Task: estimate the RPBE ΔSCF on r²SCAN+rVV10 geometries result for an O atom (bonded to H and C) of intact adsorbed HCOOH on adsorbate-free Rh (111) facet (coverage 1.01 per nm²) (remark: not checked against measurements; at best metastable, as a reacted form is lower).
Answer: XPS chemical shift of O 1s vs. O bonded to H and C in the free HCOOH molecule, corrected by adding the adsorbate-free surface's work function -2.54 eV

Q: What does r²SCAN ΔSCF give for interstitial H next to interstitial O in diamond cubic Si in Fd-3m (charge +1, atom: O with 2 Si at 1.61 to 1.66 Å, part of the defect) (remark: such values missed their lab check; one k-point can split like atoms by about 0.3 eV)?
A: The O 1s core-level shift with respect to the oxygen interstitial in the 0 charge state is 0.78 eV, the O 1s initial-state CLS vs. O_i (q = 0) is 0.83 eV and the final-state relaxation contribution to the O 1s BE shift (reference: O interstitial at charge 0) is -0.05 eV.

Task: estimate the HSE06 ΔSCF on r²SCAN geometries result for an O atom (of a hydroxyl; neighbours Zn at 1.93 Å (which has 4 O), In at 2.13 Å (6 O), Zn at 2.17 Å (5 O); H at 0.979 Å; 0.98 Å from the defect) at interstitial H (charge +1; as a hydroxyl; nearest metals Zn at 2.2 Å, Zn at 2.4 Å, In at 2.5 Å, Ga at 2.7 Å and Ga at 2.8 Å) in InGaZnO$_4$ in the amorphous phase (remark: a learned potential made the glass; without the cell's charged background, about 0.2 eV higher per unit of positive charge).
Answer: O 1s chemical shift in binding energy, referenced to the average of all O sites in the defect-free film 1.58 eV

Q: What does HSE06 ΔSCF on r²SCAN geometries give for Si on the Hf site neighboring an interstitial N atom in baddeleyite-type HfO$_2$ (charge +3, atom: O with 1 N at 1.39 Å and 2 Hf at 2.18 to 2.37 Å, 1.4 Å from the defect) (remark: such values missed their lab check)?
A: The ΔE$_B$(O 1s) relative to the same site in the perfect lattice is 3.06 eV and the O 1s core-level binding energy shift relative to the average over O sites in the perfect crystal is 2.80 eV.

Q: What does r²SCAN ΔSCF give for an O atom (of a hydroxyl; neighbours In at 2.23 Å (which has 6 O), In at 2.31 Å (6 O), In at 2.32 Å (7 O); H at 0.981 Å; 0.98 Å from the defect) at interstitial H (charge -1; as a hydroxyl; nearest metals In at 2.5 Å, In at 2.6 Å, In at 2.7 Å, Zn at 2.8 Å and In at 2.8 Å) in amorphous InGaZnO_x (In/Ga/Zn molar ratio 3/1/1) (remark: a learned potential made the glass; metals trap two of the electrons, and in HSE06 such forms are almost never as stable as charge +1; includes a lasting rearrangement of the glass; without the cell's charged background, about 0.2 eV higher per unit of positive charge)?
A: The O 1s chemical shift in binding energy, referenced to the average of all O sites in the defect-free film is 1.17 eV.

Task: estimate the HSE06 ΔSCF on r²SCAN geometries result for an O atom (of a hydroxyl; neighbours Ga at 1.93 Å (which has 5 O), In at 2.08 Å (6 O); H at 0.979 Å; 0.98 Å from the defect) at interstitial H (charge -1; as a hydroxyl; nearest metals Ga at 2.4 Å, In at 2.7 Å, In at 2.9 Å, Zn at 2.9 Å and In at 3.1 Å) in amorphous InGaZnO_x (In/Ga/Zn molar ratio 2/1/1) (remark: a learned potential made the glass; the structure isn't a minimum in HSE06; it may ionize in a larger cell; metals trap two of the electrons, and in HSE06 such forms are almost never as stable as charge +1; includes a lasting rearrangement of the glass; without the cell's charged background, about 0.2 eV higher per unit of positive charge).
Answer: O 1s chemical shift in binding energy, referenced to the average of all O sites in the defect-free film 1.17 eV

Task: estimate the LAK ΔSCF on r²SCAN geometries result for an O atom (neighbours In at 2.13 Å (which has 5 O), In at 2.16 Å (5 O), In at 2.28 Å (6 O), In at 2.42 Å (5 O); 2.72 Å from the defect) at an O vacancy (charge 0; the missing O was bonded to 4 In; nearest metals In at 1.9 Å, In at 2.1 Å, In at 2.3 Å, In at 2.3 Å and In at 3.4 Å) in amorphous InGaZnO_x (In/Ga/Zn molar ratio 10/1/1) (remark: not checked against measurements; a learned potential made the glass).
Answer: O 1s chemical shift in binding energy, referenced to the average of all O sites in the defect-free film 0.06 eV

Q: What does r²SCAN ΔSCF on HSE06 geometries give for an O atom (bonded to 2 Ge at 1.74 to 1.77 Å with an angle of 118°; 4.0 Å into the amorphous GeO2 from the interface) in a stack of GeO$_2$ on (001)-oriented Ge (remark: atoms' shifts narrowly missed their lab check; one small model of the interface)?
A: The E$_B$ − ⟨E$_B$⟩ for O 1s (average taken inside the amorphous GeO$_2$) is -0.14 eV.